GaB2As2Sb (Imm2, orthorhombic), (100) plane strained biaxially by -0.5%; r²SCAN; longest B–neighbour distance in the first coordination sphere: 2.292 angstrom; out-of-plane strain ε_⊥ for the (100) orientation: 0.322 %
CoPdB2 (P21/c), +2% uniaxial strain along [010]; GGA-PBEsol; longest B–neighbour distance in the first coordination sphere: 1.823 angstrom; mean transverse normal strain: -0.766 %
Mn3FeB3C (Pm, monoclinic), (001) plane strained biaxially by +1.6%; GGA-PBEsol; longest B–neighbour distance in the first coordination sphere: 1.784 angstrom; out-of-plane strain ε_⊥ for the (001) orientation: -1.683 %
AlBPSb (Pm, monoclinic), (001) plane strained biaxially by -3%; r²SCAN; longest B–neighbour distance in the first coordination sphere: 2.294 angstrom; out-of-plane strain ε_⊥ for the (001) orientation: 2.251 %
C4H16B5NO11 (P1, triclinic), (001) plane strained biaxially by +0.75%; HSE06+D3; longest B–neighbour distance in the first coordination sphere: 1.481 angstrom
ordered BCl0.5Br2.5 (Pm, monoclinic), under 4 GPa pressure; HSE06+D3; longest B–neighbour distance in the first coordination sphere: 1.885 angstrom; volume strain ε_V: -29.20 %
FeB-type manganese monoboride, under uniaxial strain of -0.75% in the [010] direction; GGA-PBEsol; longest B–neighbour distance in the first coordination sphere: 1.791 angstrom; mean transverse normal strain: 0.209 %
Nb5B6 (Cmmm, orthorhombic); r²SCAN; longest B–neighbour distance in the first coordination sphere: 1.884 angstrom
Cr3B4 (Immm, orthorhombic), under 12 GPa pressure; r²SCAN; longest B–neighbour distance in the first coordination sphere: 1.732 angstrom; volume strain ε_V: -3.426 %
C6H2B2Cl2O4 (P-1), at 4 GPa; r²SCAN+D3(BJ); longest B–neighbour distance in the first coordination sphere: 1.378 angstrom; volume strain ε_V: -16.82 %
CrB-type niobium monoboride, (001) plane strained biaxially by +2.25%; r²SCAN; longest B–neighbour distance in the first coordination sphere: 1.860 angstrom; out-of-plane strain ε_⊥ for the (001) orientation: -1.154 %
Ti3SiB (Cmcm, orthorhombic), under 6 GPa pressure; r²SCAN; longest B–neighbour distance in the first coordination sphere: 2.190 angstrom; volume strain ε_V: -3.688 %
TaNiB (Cmcm, orthorhombic); r²SCAN; longest B–neighbour distance in the first coordination sphere: 1.791 angstrom
Hf2B3C (Imm2, orthorhombic), under uniaxial strain of -1% in the [010] direction; r²SCAN; longest B–neighbour distance in the first coordination sphere: 1.803 angstrom; mean transverse normal strain: 0.249 %
orthorhombic iron tetraboride, (001) plane strained biaxially by +1.5%; r²SCAN; longest B–neighbour distance in the first coordination sphere: 2.139 angstrom; out-of-plane strain ε_⊥ for the (001) orientation: -0.912 %
Zr2B3 (Cmcm, orthorhombic), under uniaxial strain of +2% in the [001] direction; r²SCAN; longest B–neighbour distance in the first coordination sphere: 1.883 angstrom; mean transverse normal strain: -0.292 %
Mn2AlB2 MAB phase (Cmmm); r²SCAN; longest B–neighbour distance in the first coordination sphere: 1.741 angstrom
BAlN2 (Pca21, orthorhombic), (001) plane strained biaxially by +3%; r²SCAN; longest B–neighbour distance in the first coordination sphere: 1.648 angstrom; out-of-plane strain ε_⊥ for the (001) orientation: -2.655 %
GaB4P4Sb (Imm2, orthorhombic); r²SCAN; longest B–neighbour distance in the first coordination sphere: 2.221 angstrom
IrB (iridium monoboride) (Cmcm, orthorhombic), (010) plane strained biaxially by +1.5%; r²SCAN; longest B–neighbour distance in the first coordination sphere: 2.360 angstrom; out-of-plane strain ε_⊥ for the (010) orientation: -1.203 %
GaB4As3PSb (P1, triclinic), under 12 GPa pressure; HSE; longest B–neighbour distance in the first coordination sphere: 2.220 angstrom; volume strain ε_V: -7.901 %
BF2 (P21/c, monoclinic), under 2 GPa pressure; HSE06+D3; longest B–neighbour distance in the first coordination sphere: 1.328 angstrom; volume strain ε_V: -13.00 %
BaBF5 (Pmn21), +0.5% biaxial strain in the (001) plane; HSE; longest B–neighbour distance in the first coordination sphere: 1.415 angstrom
Mn3B4 (Immm, orthorhombic); GGA-PBEsol; longest B–neighbour distance in the first coordination sphere: 1.757 angstrom
B3P2As (Pmm2, orthorhombic), under 16 GPa pressure; GGA-PBEsol; longest B–neighbour distance in the first coordination sphere: 2.001 angstrom; volume strain ε_V: -8.160 %
Mg2Pt4B (Cmmm), at 9 GPa; r²SCAN; longest B–neighbour distance in the first coordination sphere: 2.069 angstrom; volume strain ε_V: -4.543 %
Nb3B4 (Immm); r²SCAN; longest B–neighbour distance in the first coordination sphere: 1.841 angstrom
Pd2B (Pnnm), -1.6% uniaxial strain along [010]; r²SCAN; longest B–neighbour distance in the first coordination sphere: 2.130 angstrom; mean transverse normal strain: 0.752 %
PuRuB4 (Cmmm, orthorhombic), under uniaxial strain of +3% in the [010] direction; GGA-PBEsol (remark: not the ground state); longest B–neighbour distance in the first coordination sphere: 1.895 angstrom; mean transverse normal strain: -0.562 %
β-molybdenum monoboride (Cmcm, orthorhombic), (100) plane strained biaxially by +1%; r²SCAN; longest B–neighbour distance in the first coordination sphere: 1.862 angstrom; out-of-plane strain ε_⊥ for the (100) orientation: -0.694 %
CrB-type vanadium monoboride (Cmcm, orthorhombic), under uniaxial strain of -1.5% in the [100] direction; r²SCAN; longest B–neighbour distance in the first coordination sphere: 1.792 angstrom; mean transverse normal strain: 0.294 %
CoB (cobalt monoboride) (Pnma, orthorhombic); r²SCAN; longest B–neighbour distance in the first coordination sphere: 2.128 angstrom